Calculated properties

DFT (r2SCAN) run on Ni2ZrSi2 (I4/mmm), Fe in an interstitial position (remark: with one Ni atom pushed out of its site, with the framework broken) finished: E_b of one added Fe atom = -2.79 eV